Calculated properties

## BaZn2SnGe (space group Imm2)
HSE06 results
calculated band gap: 0.00 eV

## CrWSi4 (space group F222)
r2SCAN results
volume: 12.6 Å³ per atom

## BaSiTe3 (space group P-1)
LDA results
mean electron mass: 0.54 electron masses

## HfSnSi2O8 (space group I-4m2)
PBEsol results
hole mass (harmonic mean over directions): 2.307 m_e
shear modulus (Hill average): 98.29 GPa
Young's modulus (Hill average): 255.7 GPa
elastic constant C11: 391.4 GPa
elastic constant C12: 60.77 GPa

## At2Cl (space group C2)
HISS results
calculated band gap: 1.88 eV

## Ti2Ta (space group Cmcm)
LDA results
remark: doubtful: it includes the strain energy of another functional's geometry
energy of formation: 0.12 eV per atom

## SrAg2Ga (space group R-3m), +0.8% strain applied along the [1-100] axis
PBEsol results
remark: without LO-TO splitting
top optical phonon: 173 cm⁻¹

## TlSiS3 (space group P-31m)
rev-vdW-DF2 results
energy of formation: -0.47 eV per atom